Simulation summary

formula	space group	functional	result
LaAuGa3	I4mm	r²SCAN	Bader partial charge averaged over La sites 1.55 e; Bader partial charge averaged over Au sites -1.34 e; Bader partial charge averaged over Ga sites -0.07 e
MgRh2Si2	I4/mmm	r²SCAN	Bader partial charge averaged over Mg sites 1.66 e; Bader partial charge averaged over Rh sites -1.24 e; Bader partial charge averaged over Si sites 0.41 e
CaCu3O4	Pm-3n	r²SCAN	Bader partial charge averaged over Ca sites 1.57 e; Bader partial charge averaged over Cu sites 1.03 e; Bader partial charge averaged over O sites -1.17 e
Ag2Mn3V3O12	C2/c	r2SCAN+U	Bader partial charge averaged over Ag sites 0.74 e; Bader partial charge averaged over Mn sites 1.72 e; Bader partial charge averaged over V sites 2.27 e; Bader partial charge averaged over O sites -1.12 e
Rb2NbF7	C2/c	r²SCAN	Bader partial charge averaged over Rb sites 0.93 e; Bader partial charge averaged over Nb sites 3.15 e; Bader partial charge averaged over F sites -0.72 e
C17H12BrCl4NO2	P21	r2SCAN+rVV10	Bader partial charge averaged over C sites 0.21 e; Bader partial charge averaged over H sites 0.08 e; Bader partial charge averaged over O sites -1.19 e; Bader partial charge averaged over N sites -1.30 e; Bader partial charge averaged over Br sites -0.04 e; Bader partial charge averaged over Cl sites -0.19 e
IrCu2Zn6	P-3m1	r²SCAN	Bader partial charge averaged over Ir sites -1.02 e; Bader partial charge averaged over Cu sites -0.03 e; Bader partial charge averaged over Zn sites 0.18 e
Mn4Ga11	P-1	r²SCAN	Bader partial charge averaged over Mn sites 0.28 e; Bader partial charge averaged over Ga sites -0.10 e
AgCuNiF6	P-1	r2SCAN+U	Bader partial charge averaged over Ag sites 1.30 e; Bader partial charge averaged over Cu sites 1.45 e; Bader partial charge averaged over Ni sites 1.51 e; Bader partial charge averaged over F sites -0.71 e
RhNb3S6	P6322	r²SCAN	Bader partial charge averaged over Rh sites 0.52 e; Bader partial charge averaged over Nb sites 1.57 e; Bader partial charge averaged over S sites -0.87 e
Ba2In4GaSn3	P-4m2	r²SCAN	Bader partial charge averaged over Ba sites 1.31 e; Bader partial charge averaged over In sites -0.11 e; Bader partial charge averaged over Ga sites -0.45 e; Bader partial charge averaged over Sn sites -0.58 e
scandium chloride	R-3	r2SCAN+rVV10	Bader partial charge averaged over Sc sites 2.01 e; Bader partial charge averaged over Cl sites -0.67 e
C6H8FNO2	P212121	r2SCAN+rVV10	Bader partial charge averaged over C sites 0.48 e; Bader partial charge averaged over H sites 0.12 e; Bader partial charge averaged over O sites -1.09 e; Bader partial charge averaged over N sites -1.00 e; Bader partial charge averaged over F sites -0.68 e
Mg2RhGa	P63/mmc	r²SCAN	Bader partial charge averaged over Mg sites 1.50 e; Bader partial charge averaged over Rh sites -2.71 e; Bader partial charge averaged over Ga sites -0.29 e
ScPd5P	P4/mmm	r²SCAN	Bader partial charge averaged over Sc sites 1.68 e; Bader partial charge averaged over Pd sites -0.34 e; Bader partial charge averaged over P sites 0.01 e
Rb2CoFeSe4	Fddd	r2SCAN+rVV10	Bader partial charge averaged over Rb sites 0.82 e; Bader partial charge averaged over Co sites 0.69 e; Bader partial charge averaged over Fe sites 0.94 e; Bader partial charge averaged over Se sites -0.81 e